Computed values

* OsO$_{2}$ [P4$_{2}$/mnm], under +1.8% shear between [110] and [001]: HISS density of states N(E) averaged over approximately E$_{F}$ ± 0.2 eV 0.118 states/eV per atom
* IrSb [P6$_{3}$/mmc], +1.2% axial strain in the [1$\bar{1}$00] direction: PBEsol density of states N(E) averaged over approximately E$_{F}$ ± 0.2 eV 0.491 states/eV per atom, average v$_{F}$ 7.233 10⁵ m/s, strain energy 1.109 meV atom⁻¹, longitudinal stress in uniaxial tension (+) or compression (−) 1.476 GPa